DFT results

compound & symmetry & method & result \\
\hline
vacancy-ordered double perovskite cesium hexachlorotungstate(IV) & Fm$\bar{3}$m & r2SCAN+U+rVV10 & mean Bader charge (Cs) 0.88 e; mean Bader charge (W) 2.13 e; mean Bader charge (Cl) -0.65 e \\
IrHg$_{2}$K$_{3}$O$_{6}$ & C2/m & r²SCAN & formation energy -1.04 eV per atom \\